DFT results

Task: estimate the DFT (r2SCAN) result for m-phase HfO<sub>2</sub> with P21/c symmetry (in-plane lattice fixed to the polar phase's (001) plane at 0% biaxial strain, most stable orientation of this phase) (remark: not checked against measurements).
Answer: ε<sub>r</sub>^S (static, mean) 17.7, zero-frequency out-of-plane permittivity, strain-clamped, with the long axis along the film normal and an in-plane twofold axis 14.9, one third of the trace of the optical dielectric tensor 4.58, ε<sub>min</sub>^S (static, smallest principal value) 14.5, intermediate principal static κ at fixed strain 19.0 and maximum principal static dielectric constant, strain-clamped 19.6

Task: estimate the DFT (r2SCAN) result for Be-doped zincblende GaN (18.8% cation substitution) with charge-compensating vacancies on 6.25% of the N sites (no applied stress, one SQS realization with cell contents Ga<sub>39</sub>Be<sub>9</sub>N<sub>45</sub>) (remark: not checked against measurements).
Answer: energy relative to the wurtzite phase 46.9 meV per formula unit

Q: What does PBE0-D3(BJ)/SMD//B3LYP-D4 give for the oxidation of the Ge–Si linkage in the SiGe model compound Ge(SiH<sub>3</sub>)(OH)<sub>2</sub>–SiH<sub>3</sub> with AcOOH in H2O (3 additional explicit water molecules, 1 M etchant, stepwise oxidation) (remark: this method missed its lab check; the change with temperature is unreliable; ωB97M-V's barriers for Ge and SiGe are far above those from measured etch rates)?
A: The decadic logarithm of the Eyring–Polanyi rate per bond in s⁻¹ at 80 °C with etchant at 1 mol dm⁻³ is 0.3.

Task: estimate the DFT (r2SCAN) result for an O atom (bonded to 4 In; 3.07 Å from the defect) at interstitial H (charge -1; as H on metal; nearest metals In at 1.9 Å, In at 2.2 Å, In at 2.5 Å, In at 3.4 Å and In at 3.6 Å) in amorphous In-Ga-Zn oxide (In:Ga:Zn = 10:1:1) (remark: not checked against measurements; a learned potential made the glass; usually not the lowest form at this charge; includes a lasting rearrangement of the glass; without the cell's charged background, about 0.2 eV higher per unit of positive charge; with the core hole its sign may differ).
Answer: O 1s binding energy shift in the initial-state approximation, relative to the O mean in the pristine film -0.24 eV and defect-induced initial-state shift in the O 1s binding energy of the same atom 0.05 eV

Q: What does ωB97M-V//ωB97X-D3(BJ) give for the gas-phase dissociative ionization e⁻ + SiH2(NsBu2) → SiH2 + NsBu2⁺ (rearranged) + 2 e⁻ (remark: not checked against measurements)?
A: The 0 K thermochemical limit for the reaction is 7.27 eV.

Q: What does r2SCAN+rVV10 give for a Cu adatom on Mo(110)?
A: The d(ad–Mo), shortest, most stable site is 2.50 Å, the vertical distance above the outermost atom of the clean surface, at the minimum-energy site is 1.89 Å, the Bader charge at the preferred adsorption site is -0.27 e and the adatom local spin magnetic moment, magnitude, by Hirshfeld analysis at the energetically most favourable site is 0.00 μB.

Q: What does DFT (r2SCAN) give for diffusion of interstitial Pd in gallium mononitride (GaN) (path: the lowest for long-range travel within one plane, charge +2) (remark: a change of spin could lower the barrier; a rival form or path lies close; the supercell may bias an open shell's anisotropy; not checked against measurements)?
A: The minimum eigenvalue of ΔP<sub>ij</sub> = P<sub>ij</sub>(saddle) − ⟨P<sub>ij</sub>(ground state)⟩, averaged over orientations, P being the elastic dipole tensor (positive for expansion) is 0.8 eV, the intermediate principal value of the saddle-point elastic dipole tensor relative to the orientation-averaged ground state (positive = expansive) is 4.4 eV and the largest principal value of the saddle-point elastic dipole tensor relative to the orientationally averaged ground-state dipole tensor (positive for lattice expansion) is 7.0 eV.

Task: estimate the optB88-vdW//rev-vdW-DF2 result for the reaction C2H6* → C2H5* + H* on Ir(111) (remark: the same calculation in rev-vdW-DF2 missed its lab check).
Answer: energy barrier for the surface reaction from the adsorbed initial state 0.63 eV and apparent activation energy relative to the gas-phase reactant 0.31 eV

Task: estimate the optB86b-vdW on r2SCAN geometries result for Na solute in cobalt disilicide (CoSi<sub>2</sub>) [Fm-3m, cubic] (chemical-potential range limited by precipitation of the pure elements or by vacancies forming spontaneously, without other compounds as competing phases) (remark: not checked against measurements).
Answer: equilibrium activation energy for diffusion by the interstitial mechanism, relative to its most stable site (Co-rich limit) 2.62 eV and equilibrium activation energy for diffusion by the interstitial mechanism, relative to its most stable site (Si-rich limit) 2.29 eV

Task: estimate the harmonic transition-state theory on optB88-vdW//rev-vdW-DF2 result for the dissociation of adsorbed Al(CH<sub>3</sub>CH(CH<sub>2</sub>)CH<sub>3</sub>)2I into adsorbed Al(CH<sub>3</sub>CH(CH<sub>2</sub>)CH<sub>3</sub>)2 and I on Al-terminated Al<sub>3</sub>Ta(110) (remark: the same calculation in rev-vdW-DF2 missed its lab check on barriers; a lower path, on which other bonds change too, may exist).
Answer: log10 of the forward rate coefficient in s⁻¹ at 200 °C 7.4, log10 of the forward rate coefficient in s⁻¹ at 300 °C 8.4, log10 of the forward rate coefficient in s⁻¹ at 400 °C 9.1, 300 °C reverse rate constant per site at unit coverages, log10(k/s⁻¹) 7.7 and log10 γ at 300 °C, γ = reaction probability per gas-surface collision 0.0

Q: What does PW6B95-D3(BJ)//ωB97X-D3(BJ) give for the gas-phase ligand redistribution reaction Si(CH<sub>3</sub>)<sub>3</sub>(N(CH<sub>3</sub>)<sub>2</sub>) + Zn(C<sub>2</sub>H<sub>5</sub>)<sub>2</sub> → Si(CH<sub>2</sub>CH<sub>3</sub>)(CH<sub>3</sub>)<sub>2</sub>(N(CH<sub>3</sub>)<sub>2</sub>) + Zn(C<sub>2</sub>H<sub>5</sub>)(CH<sub>3</sub>) (remark: not checked against measurements)?
A: The enthalpy of activation at 298 K (singlet pathway, from separated reactants) is 140.8 kJ mol⁻¹.

Task: estimate the r2SCAN+rVV10 result for the reaction O-Sn(NMe2)3* → O-Sn(NMe2)(NMeCH2)* + HNMe2 (hydrogen transfer between ligands; following O-H* + Sn(NMe2)4 → O-Sn(NMe2)3* + HNMe2; the grafted Sn is bonded to one O of the surface) on SiO<sub>2</sub>(101) surface (α-cristobalite) bearing 4.9 OH/nm² as single silanols (1.63 nm² slab cell).
Answer: ΔZPE‡ -0.09 eV

Task: estimate the DFT (r2SCAN) result for tellurium-doped GaAs (F-43m) with a dopant concentration of 6.9×10²⁰ atoms/cm³ (3.12% of the arsenic replaced) (regularly spaced neutral dopants, constrained to the pristine r2SCAN cell, no SO coupling) (remark: not checked against measurements).
Answer: energy of the L-point electron valley measured from the conduction-band edge, without doping 0.409 eV and doping shift ΔE<sub>L</sub> − ΔE<sub>c</sub> of the CB valley at L relative to the band edge -0.018 eV

Q: What does hybrid DFT (HSE06) give for an O vacancy with added N near the interface of orthorhombic Hf0.5Zr0.5O2(100) on amorphous SiO2 (0.3 Å into the orthorhombic Hf0.5Zr0.5O2 from interface 1) (remark: one site in one model; not checked against measurements)?
A: The passivation reaction energy (negative if exothermic) exchanging atoms with N2 molecules (Fermi level at mid-gap of orthorhombic Hf0.5Zr0.5O2) is 1.30 eV and the passivation reaction energy (negative if exothermic) from NH3, releasing 3/2 H2 (Fermi level at mid-gap of orthorhombic Hf0.5Zr0.5O2) is 2.41 eV.

Task: estimate the r2SCAN+rVV10//rev-vdW-DF2 result for cyclo[C(C(C)(CH<sub>3</sub>))CHCHC(CO)CHCH](ads) + O(ads) → cyclo[C(C(C)(CH<sub>2</sub>))CHCHC(CO)CHCH](ads) + OH(ads) on Ru(10-11) (remark: not checked against measurements).
Answer: ΔE<sub>rxn</sub> (species adsorbed separately) 0.12 eV

Q: What does RPBE give for B at the Σ3 (112)[1-10] symmetric tilt grain boundary in fcc Cu (one solute atom per 0.63 nm²) (remark: the same calculation in r2SCAN missed its lab check)?
A: The solute trapping energy at the most stable trap site relative to an interstitial site in bulk Cu, negative if trapped is -0.88 eV.

Q: What does LAK on r2SCAN+rVV10 geometries give for P-substituted 2H-MoSe<sub>2</sub> (P63/mmc, 2.08% of Se replaced, N_P = 6.7×10²⁰ cm⁻³) (neutral dopants periodically arranged in the layered bulk, cell fixed to the undoped r2SCAN+rVV10 one, spin-orbit interaction omitted) (remark: the same calculation in HSE06 missed its lab check)?
A: The calculated ΔE<sub>g</sub> (undoped host, same hole density, jellium background) is 0.002 eV.

Q: What does HSE06//r2SCAN+rVV10 give for the removal of one surface atom as H2O(g) on HF-covered MgO(100) (17.0 HF/nm², initially bare) (lateral cell area of 1.41 nm²) (remark: not checked against measurements; a rebuilt layer, which a real surface needn't reach; an upper bound)?
A: The E<sub>removal</sub> (easiest site found, any ligands from the surface) is 0.71 eV.

Task: estimate the DFT (PBEsol) result for polar orthorhombic HfO<sub>2</sub> (space group 29) with cation-site Sr at 6.25% and compensating O vacancies on 3.12% of the O sublattice (at zero stress, single quasirandom Hf<sub>30</sub>Sr<sub>2</sub>O<sub>62</sub> supercell without domain walls, tensor axes: 1 long axis, 3 along P (P = 0 in fluorite)) (remark: not checked against measurements).
Answer: piezoelectric coefficient e<sub>33</sub> -1.30 C/m², piezoelectric coefficient e<sub>31</sub> -1.30 C/m², piezoelectric coefficient e<sub>32</sub> -1.57 C/m², piezoelectric coefficient e<sub>15</sub> -0.27 C/m² and piezoelectric coefficient e<sub>24</sub> 0.50 C/m²

Q: What does r2SCAN-D4/SMD//B3LYP-D4 with no outer waters give for the aqueous complexation reaction [In(H<sub>2</sub>O)<sub>6</sub>]³⁺ + C<sub>6</sub>H<sub>8</sub>N<sub>3</sub>O<sub>2</sub>⁻ = [In(C<sub>6</sub>H<sub>8</sub>N<sub>3</sub>O<sub>2</sub>)(H<sub>2</sub>O)<sub>3</sub>]²⁺ + 3 H<sub>2</sub>O (ligand, in any protonation state: L-histidinate) (remark: the same calculation in ωB97M-V/SMD missed its lab check; the method's mean absolute error on like measurements is 8.8 log units)?
A: The binding constant expressed as log10 K at 25 °C is 25.8.

Task: estimate the optB88-vdW on rev-vdW-DF2 geometries result for an ordered monolayer of the phosphonic acid C11H25O3P (R-PO(OH)2 → RPO3H* + H*, R = undecyl, H* on a surface anion) on bare (-111)-oriented monoclinic ZrO<sub>2</sub> surface (molecules packed at 2.25 per nm², 1 to a cell) (remark: this kind of calculation missed its lab check; such changes were mostly too negative; protons moved, so the layer isn't quite the equation's product).
Answer: work function shift ΔΦ on coating (vacuum-level step, excluding band bending) -1.07 eV

Q: What does ωB97X-D3(BJ) give for gaseous MoCl3I⁻ (quartet, anion of: trichloroiodomolybdenum)?
A: The charge on the Mo atom from Hirshfeld population analysis (HPA) is 0.40 e, the least positive chlorine partial atomic charge (Hirshfeld) is -0.38 e, the highest net charge on an individual chlorine atom from Hirshfeld population analysis is -0.31 e, the charge on the I atom from Hirshfeld population analysis (HPA) is -0.39 e, the Hirshfeld spin density on Mo is 2.46 and the minimum Hirshfeld spin population on any Cl atom is 0.12.

Q: What does harmonic transition-state theory on r2SCAN+rVV10//rev-vdW-DF2 give for decomposition of adsorbed CCN to adsorbed CN and adsorbed atomic carbon on Al/Sc-terminated Al<sub>3</sub>Sc(111) (remark: the same calculation in rev-vdW-DF2 missed its lab check on barriers; an adsorbed atom has sunk below the surface; the surface itself rearranges)?
A: The 300 °C reverse rate constant per site at unit coverages, log10(k/s⁻¹) is -1.2.

Q: What does transition-state theory on r2SCAN+rVV10 give for the reaction Mo(PhEt)2 → C16H19Mo* + H* (by C-H scission; Mo(PhEt)2 = bis(ethylbenzene)molybdenum) at a full inhibitor layer of acetylacetone (enol) (bound by Hacac → C5H7O2* + ½ H2; 2.7 per nm²), less one molecule per cell, on bare W(110) (1.48 nm² cell, gas at 10 Pa) (remark: not checked against measurements; assumes that the H is carried off; with estimated vibrations)?
A: The log10 of the net rate per site in s⁻¹ at 150 °C, ignoring competing reactions is 4.2, the log10 of the net rate per site in s⁻¹ at 250 °C, ignoring competing reactions is 4.1 and the log10 of the net rate per site in s⁻¹ at 350 °C, ignoring competing reactions is 4.1.